## Al₄HfZr₂C₆ (101̄1) in R3̄m, film 8.6 angstroms in thickness
PBEsol results
E_surf: 2.81 J/m2

## TaVSi in P4/nmm, (100) surface, 12.3 Å film
r²SCAN+SOC results
E_surf: 2.94 J/m2